Computed values

[the RPA on formation and cohesion (on PBEsol's orbitals)] Sr2Bi [I4/mmm]: formation energy by the RPA = -0.88 eV per atom, cohesive energy by the RPA = 2.71 eV per atom
[the RPA on formation and cohesion (on PBEsol's orbitals)] rock-salt LaAs [Fm-3m]: formation energy by the RPA = -1.65 eV per atom; vs measured: formation enthalpy = -73 kcal/mol (NaCl structure)
[the RPA on formation and cohesion (on PBEsol's orbitals)] orthorhombic BeSiN2 [Pna21]: formation energy by the RPA = -1.32 eV per atom, cohesive energy by the RPA = 5.61 eV per atom
[the RPA on formation and cohesion (on PBEsol's orbitals)] L12 Pt3In [Pm-3m] (remark: from fcc In): formation energy by the RPA = -0.43 eV per atom